Computed values

Within rev-vdW-DF2, LiClO3 in R-3 is found to have a magnetic moment per atom of 0.00 Bohr magnetons per atom. Within r2SCAN, Rh3Cd2Ge in P-3m1 is found to have a magnetic moment per atom of 0.00 Bohr magnetons per atom.